Computed values

diamond-cubic Ge in Fd-3m by GGA-PBE -> calculated Vickers hardness (empirical relation) 6.655 GPa, polycrystalline P-wave velocity 4.839 km s⁻¹, S-wave velocity of the polycrystalline material 2.953 km s⁻¹, θ_D^el 337.2 K [lab value: microindentation hardness 7.644 GPa, longitudinal speed of sound 5.5 km/s (single crystal), transverse speed of sound 3.26 km/s, Debye temperature 360 K (approximate value)]